DFT results

thenardite-type cadmium orthosilicate, for T = 600 K by r²SCAN -> median free path (heat carriers) 12 nm, median speed (heat carriers) 2.5 km/s, median lifetime (heat carriers) 4.1 ps
Zr3O3N2 [Cm], p-type carriers by HSE06 + spin-orbit coupling -> Seebeck coefficient at 900 K (doping 1e+18 per cm³) 794 μV/K, Seebeck coefficient at 900 K (doping 1e+19 per cm³) 595 μV/K, Seebeck coefficient at 900 K (doping 1e+20 per cm³) 397 μV/K, Seebeck coefficient at 900 K (doping 1e+21 per cm³) 199 μV/K